Simulation summary

## Cl1 F1 Mg1 [P4/nmm]
r2SCAN results
energy of formation: -2.8 eV/atom

## B1 F4 Na1 [P3₁21]
PBE results
shear modulus: 8.2 GPa
Young's modulus: 20 GPa

## LiRhPb6 [R-3]
r2SCAN results
net moment: 0.0 μB/atom

## Ga1 Li1 O4 Si1 [I2₁2₁2₁]
HSE06 results
calculated least direct gap: 5.86 eV

## Cs2 F2 K2 O1 [Cmmm]
r2SCAN results
density: 3.64 g/cm³
cohesive energy: 3.21 eV/atom

## Cs1 F4 Mn1 [P4/mbm]
r2SCAN+U fit to orders, mean field results
mean-field Curie temperature by the fit to orders: 205 K

## MgFe3Ni3P4 [P-6m2]
r2SCAN results
energy of formation: -0.5 eV/atom

## C1 Ge3 Nb5 [P6₃/mcm]
r2SCAN results
calculated band gap: 0.0 eV